DFT results

Within HISS, interstitial H in amorphous In-Ga-Zn oxide (In:Ga:Zn = 10:1:1) (177-atom sample no. 6, Fermi level at the conduction band minimum, against ½H2) (remark: a learned potential made the glass; the activation energy is too high, to judge by measurements) is found to have a lowest formation energy plus long-range migration barrier (charge +1) of 0.28 eV.